[DFT (LDA)] SnZrS3Te (space group P3m1, No. 156): density of states within about 0.4 eV of the Fermi energy = 0.257 states/eV per atom
[vdW-DF2] HgBa (space group Pm-3m, No. 221), point defect Hg(i)^{0}, 32-atom supercell: density of states within about 0.4 eV of the Fermi energy = 0.680 states/eV per atom